Simulation summary

compound & symmetry & functional & energy of formation [eV per atom] \\
\hline
Sr2ZnBr6 & P21/c & r²SCAN+rVV10 & -1.9 \\
tetragonal Sr$_2$CaSbN & P4/mmm & r²SCAN+rVV10 & -1.2 \\
orthorhombic Ni$_3$Pt$_2$Cu$_3$ & Pmmm & r2SCAN & -0.1 \\
cubic Y$_{12}$Cu$_6$Al & Im$\bar{3}$ & r2SCAN & -0.2 \\
orthorhombic Na$_2$N$_2$O$_3$·H$_2$O & Pbcm & r2SCAN & -0.9 \\
tetragonal ScAg$_2$In$_4$ & P4/mmm & r2SCAN & -0.2 \\
trigonal KTlCdBr$_6$ & P312 & r²SCAN+rVV10 & -1.0 \\
trigonal Cs$_2$Sc$_2$Sb$_2$O$_7$ & P$\bar{3}$m1 & r2SCAN & -2.4 \\
CaPd4 & I4/m & r2SCAN & -0.4 \\
monoclinic In$_5$IBr$_4$ & C2/m & r²SCAN+rVV10 & -0.6 \\
tetragonal Ti$_2$TaPt$_9$ & P4/mmm & r2SCAN & -0.8 \\
orthorhombic Hf$_2$NiRh$_5$ & Pbam & r2SCAN & -0.7 \\
trigonal Ba$_3$YPd$_2$O$_9$ & P$\bar{3}$m1 & r2SCAN & -2.1 \\
orthorhombic Hf$_3$ZrCo & Cmmm & r2SCAN & -0.1 \\
monoclinic Ca$_4$Ag$_5$Zn$_2$ & P2/m & r2SCAN & -0.2 \\
monoclinic Na$_3$Sr$_2$PaTe$_6$ & C2/m & r²SCAN+rVV10 & -1.4 \\